{"formula": "MoRh2Cu", "sg": "I4/mmm, tetragonal", "xc": "GGA-PBEsol", "a [Å]": 3.833, "unit-cell edge length c [Å]": 7.296, "crystallographic density D_x [g/cc]": 11.32, "mean nearest-neighbour distance [Å]": 2.646}
{"formula": "Ga3P2As", "sg": "P3m1, trigonal", "xc": "r²SCAN", "a [Å]": 3.904, "unit-cell edge length c [Å]": 9.561, "crystallographic density D_x [g/cc]": 4.553, "mean nearest-neighbour distance [Å]": 2.372, "shortest bond length from As to its first coordination sphere [Å]": 2.414, "longest As–neighbour distance in the first coordination sphere [Å]": 2.448}
{"formula": "MgHg2Zn3Te6", "sg": "P3m1, trigonal", "case": "ε_[0001] = -3.6%, uniaxial", "xc": "HSE", "a [Å]": 4.517, "unit-cell edge length c [Å]": 21.30, "crystallographic density D_x [g/cc]": 6.123, "mean nearest-neighbour distance [Å]": 2.693, "shortest bond length from Hg to its first coordination sphere [Å]": 2.786, "longest Hg–neighbour distance in the first coordination sphere [Å]": 2.792}
{"formula": "Nb2Pd3", "sg": "Immm, orthorhombic", "case": "ε_[010] = -1.5%, uniaxial", "xc": "r²SCAN", "a [Å]": 2.805, "unit-cell parameter b [Å]": 3.937, "unit-cell edge length c [Å]": 14.31, "crystallographic density D_x [g/cc]": 10.61, "mean nearest-neighbour distance [Å]": 2.772, "shortest bond length from Nb to its first coordination sphere [Å]": 2.763}
{"formula": "In2GaAlP4", "sg": "P3m1", "xc": "HSE", "a [Å]": 4.009, "unit-cell edge length c [Å]": 13.23, "crystallographic density D_x [g/cc]": 4.061, "mean nearest-neighbour distance [Å]": 2.430, "shortest bond length from Ga to its first coordination sphere [Å]": 2.385, "longest Ga–neighbour distance in the first coordination sphere [Å]": 2.433}
{"formula": "Mg4CdZnO6", "sg": "C2/m", "xc": "HSE", "a [Å]": 15.88, "unit-cell parameter b [Å]": 3.038, "unit-cell edge length c [Å]": 5.281, "crystallographic density D_x [g/cc]": 5.125, "mean nearest-neighbour distance [Å]": 2.111, "β (conventional cell) [degrees]": 109.3}
{"formula": "Sr2Se3", "sg": "I41md, tetragonal", "xc": "HSE", "a [Å]": 5.966, "unit-cell edge length c [Å]": 15.98, "crystallographic density D_x [g/cc]": 4.812, "mean nearest-neighbour distance [Å]": 2.804, "shortest bond length from Se to its first coordination sphere [Å]": 2.383, "longest Se–neighbour distance in the first coordination sphere [Å]": 3.236}
{"formula": "CaZnSi2N4", "sg": "I-4, tetragonal", "xc": "r²SCAN", "a [Å]": 4.859, "unit-cell edge length c [Å]": 7.618, "crystallographic density D_x [g/cc]": 4.018, "mean nearest-neighbour distance [Å]": 1.865}
{"formula": "FrKI2", "sg": "R-3m, rhombohedral", "case": "(0001) in-plane biaxial strain of +3%", "xc": "r²SCAN", "a [Å]": 5.425, "unit-cell edge length c [Å]": 25.51, "crystallographic density D_x [g/cc]": 3.953, "mean nearest-neighbour distance [Å]": 3.716, "shortest bond length from K to its first coordination sphere [Å]": 3.640, "longest K–neighbour distance in the first coordination sphere [Å]": 3.640}
{"formula": "SiP", "sg": "R-3m", "case": "+1% biaxial strain in the (0001) plane", "xc": "r2SCAN+D3(BJ)", "a [Å]": 3.552, "crystallographic density D_x [g/cc]": 2.394, "mean nearest-neighbour distance [Å]": 2.267, "shortest bond length from P to its first coordination sphere [Å]": 2.267, "longest P–neighbour distance in the first coordination sphere [Å]": 2.267, "experiment": "unstrained SiP (Cmc21): density 2.4 g/cm³ (powder)"}
{"formula": "Y2CuAgSn", "sg": "Amm2, orthorhombic", "case": "at a pressure of 2 GPa", "xc": "r²SCAN", "a [Å]": 3.569, "unit-cell parameter b [Å]": 4.395, "unit-cell edge length c [Å]": 13.98, "crystallographic density D_x [g/cc]": 7.088, "mean nearest-neighbour distance [Å]": 2.788, "shortest bond length from Ag to its first coordination sphere [Å]": 2.601}
{"formula": "InB3P2Sb2", "sg": "C2, monoclinic", "xc": "r²SCAN", "a [Å]": 11.36, "unit-cell parameter b [Å]": 5.247, "unit-cell edge length c [Å]": 5.285, "crystallographic density D_x [g/cc]": 5.293, "mean nearest-neighbour distance [Å]": 2.137, "β (conventional cell) [degrees]": 115.6}
{"formula": "TiZrTa2Si2", "sg": "I4mm, tetragonal", "xc": "r²SCAN", "a [Å]": 3.801, "unit-cell edge length c [Å]": 14.43, "crystallographic density D_x [g/cc]": 8.876, "mean nearest-neighbour distance [Å]": 2.700}
{"formula": "GaAl2BN4", "sg": "I-42m, tetragonal", "case": "(001) in-plane biaxial strain of -3%", "xc": "r²SCAN", "a [Å]": 4.118, "unit-cell edge length c [Å]": 8.533, "crystallographic density D_x [g/cc]": 4.373, "mean nearest-neighbour distance [Å]": 1.708, "shortest bond length from N to its first coordination sphere [Å]": 1.603, "longest N–neighbour distance in the first coordination sphere [Å]": 1.603}
{"formula": "Ti2VSi3", "sg": "Amm2, orthorhombic", "case": "at a pressure of 4 GPa", "xc": "r²SCAN", "a [Å]": 3.541, "unit-cell parameter b [Å]": 3.716, "unit-cell edge length c [Å]": 12.32, "crystallographic density D_x [g/cc]": 4.730, "mean nearest-neighbour distance [Å]": 2.571, "shortest bond length from Ti to its first coordination sphere [Å]": 2.567}
{"formula": "Cd3ZnTe4", "sg": "I-42m, tetragonal", "xc": "HSE", "a [Å]": 6.459, "unit-cell edge length c [Å]": 12.90, "crystallographic density D_x [g/cc]": 5.634, "mean nearest-neighbour distance [Å]": 2.736}
{"formula": "Li2InGaSe4", "sg": "I-4, tetragonal", "case": "ε_[001] = +2%, uniaxial", "xc": "r²SCAN", "a [Å]": 5.880, "unit-cell edge length c [Å]": 11.52, "crystallographic density D_x [g/cc]": 4.288, "mean nearest-neighbour distance [Å]": 2.475, "shortest bond length from Li to its first coordination sphere [Å]": 2.537, "longest Li–neighbour distance in the first coordination sphere [Å]": 2.566}
{"formula": "BiSI", "sg": "C2/m, monoclinic", "xc": "r2SCAN+D3(BJ)", "a [Å]": 12.67, "unit-cell parameter b [Å]": 4.133, "unit-cell edge length c [Å]": 8.887, "crystallographic density D_x [g/cc]": 6.454, "mean nearest-neighbour distance [Å]": 2.814, "β (conventional cell) [degrees]": 125.6, "experiment": "BiSI (paraelectric phase I, Pnma): density 6.6 g/cm³"}
{"formula": "ReB2", "sg": "R-3m, rhombohedral", "case": "(10-10) in-plane biaxial strain of -1.6%", "xc": "r²SCAN", "a [Å]": 2.976, "unit-cell edge length c [Å]": 20.65, "crystallographic density D_x [g/cc]": 13.25, "mean nearest-neighbour distance [Å]": 1.898, "shortest bond length from Re to its first coordination sphere [Å]": 2.146, "longest Re–neighbour distance in the first coordination sphere [Å]": 2.465, "experiment": "unstrained ReB2 (hexagonal, P63/mmc): density 12.68 g/cm³ (theoretical density)"}
{"formula": "Fr2CuAgTiTe4", "sg": "C222, orthorhombic", "xc": "HSE", "a [Å]": 6.592, "unit-cell parameter b [Å]": 15.60, "unit-cell edge length c [Å]": 6.342, "crystallographic density D_x [g/cc]": 5.988, "mean nearest-neighbour distance [Å]": 2.938}
{"formula": "zinc-blende CdSe", "sg": "F-43m", "case": "-1.5% biaxial strain in the (111) plane", "xc": "r²SCAN", "a [Å]": 6.105, "crystallographic density D_x [g/cc]": 5.589, "mean nearest-neighbour distance [Å]": 2.642, "shortest bond length from Cd to its first coordination sphere [Å]": 2.642, "longest Cd–neighbour distance in the first coordination sphere [Å]": 2.650, "out-of-plane strain ε_⊥ for the (111) orientation [%]": 1.358, "experiment": "unstrained CdSe (sphalerite, F-43m): density 5.57 g/cm³; unstrained CdSe (zincblende, F-43m): a = 6.078 Å (300 K)"}
{"formula": "Cs2SrH4", "sg": "I4/mmm, tetragonal", "xc": "HSE", "a [Å]": 4.833, "unit-cell edge length c [Å]": 15.81, "crystallographic density D_x [g/cc]": 3.215, "mean nearest-neighbour distance [Å]": 2.625}
{"formula": "CdZn2S2Se", "sg": "C222", "case": "+1.5% biaxial strain in the (001) plane", "xc": "HSE", "a [Å]": 3.872, "unit-cell parameter b [Å]": 7.148, "unit-cell edge length c [Å]": 9.005, "crystallographic density D_x [g/cc]": 5.148, "mean nearest-neighbour distance [Å]": 2.449, "shortest bond length from Cd to its first coordination sphere [Å]": 2.582}
{"formula": "TiIrCu", "sg": "Cmcm, orthorhombic", "xc": "GGA-PBEsol", "a [Å]": 2.973, "unit-cell parameter b [Å]": 13.12, "unit-cell edge length c [Å]": 4.225, "crystallographic density D_x [g/cc]": 12.24, "mean nearest-neighbour distance [Å]": 2.597, "shortest bond length from Cu to its first coordination sphere [Å]": 2.595}